DFT results

When monoclinic Ni₃Fe₂O₆ in C2/m is calculated with r2SCAN, the formation energy is -1.35 eV per atom. We ran HSE06 on cubic LiMg₆GaO₈ in Fm3̄m and found that its formation energy is -2.62 eV per atom.